Simulation summary

[DFT-HSE06] TaNbCu2Al2 in Amm2, neutral Nb-on-Al antisite (next to 2 Al, 4 Cu, 3 Nb and 3 Ta), 36-atom cell (remark: doubtful: the average over energy may be far from the value at the Fermi level itself, and can even change the other way): density of states within about 0.4 eV of the Fermi level = 0.456 states/eV per atom
[DFT (LDA)] InAu₃Sn₃ in #148: density of states within about 0.4 eV of the Fermi level = 0.414 states/eV per atom
[DFT-r2SCAN] ordered Zr₀.₇₅Ti₀.₂₅N in #12, O-for-N substitution (next to 2 Ti and 4 Zr), 6.25% O: density of states within about 0.4 eV of the Fermi level = 0.370 states/eV per atom
[DFT-HSE06] Zr₅Si₃ in #162, Sb-for-Si substitution, 1 in 18: density of states within about 0.4 eV of the Fermi level = 0.377 states/eV per atom
[DFT-r2SCAN] Y₂Pd₄ZnSi₃ in #115, neutral Pd monovacancy (site 1 of 3), 30-atom cell: density of states within about 0.4 eV of the Fermi level = 0.476 states/eV per atom
[DFT-PBEsol] Ni in Fm-3m, neutral Ni vacancy, 27-atom cell: density of states within about 0.4 eV of the Fermi level = 1.550 states/eV per atom, spin polarisation near the Fermi level = -63.89 %, net spin moment of the cell = 16.11 μB, largest spin moment on one atom = 0.655 μB
[r²SCAN+SOC] CaTl3 in Pm-3m, neutral B interstitial, 32-atom cell: density of states within about 0.4 eV of the Fermi level = 0.481 states/eV per atom
[BEEF-vdW] NiSi2 in Fm-3m, In substituting for Ni, 1 in 16 (remark: doubtful): density of states within about 0.4 eV of the Fermi level = 0.357 states/eV per atom
[HISS] La2Zn5Al3 in P-4m2: density of states within about 0.4 eV of the Fermi level = 0.345 states/eV per atom
[DFT-r2SCAN] La3AlO in Pm-3m, N substituting for O, 1 in 8: density of states within about 0.4 eV of the Fermi level = 0.600 states/eV per atom
[DFT-r2SCAN] SrAg₂Zn in #166, neutral Zn monovacancy, 32-atom cell: density of states within about 0.4 eV of the Fermi level = 0.410 states/eV per atom
[DFT (LDA)] Ca₃Cu₂Ni₂As₄ in #164, neutral antisite Cu on the As sublattice (4-fold site), 33-atom cell: density of states within about 0.4 eV of the Fermi level = 0.404 states/eV per atom